Calculated properties

- single gas-phase pair of neutral Kr and Te atoms, lowest electronic state found, head-on collision, by centre-of-mass energy: scalar-relativistic ωB97M-V (remark: not checked against measurements) closest-approach distance at 1000 eV 0.689 Å, closest-approach distance at 3000 eV 0.4832 Å